First-principles data

[PBEsol+SOC] ThGeSe [I4/mmm, tetragonal]: TCR at 300 K = 0.34 % per K, ρ(77 K) = 7.2 μΩ·cm, resistivity of a 8 nm nanowire along the most favorable of the three axes at 300 K = 53 μΩ·cm, electronic mean free path λ at T = 300 K weighted by contribution to the current = 12 nm, transport relaxation time τ_tr (Drude model, 300 K) = 8.6 fs, electronic heat conductivity λ_e at 300 K by the Wiedemann–Franz–Lorenz law = 21 W m⁻¹ K⁻¹
[r2SCAN] Lu4Zr3O12 [P1]: RMS displacement per Cartesian direction of O atoms at 0 K = 5.4 pm, RMS displacement per Cartesian direction of O atoms at 300 K = 7.7 pm, RMS displacement per Cartesian direction of Zr atoms at 0 K = 3.3 pm, RMS displacement per Cartesian direction of Zr atoms at 300 K = 6.2 pm, RMS displacement per Cartesian direction of Lu atoms at 0 K = 3.0 pm, RMS displacement per Cartesian direction of Lu atoms at 300 K = 6.5 pm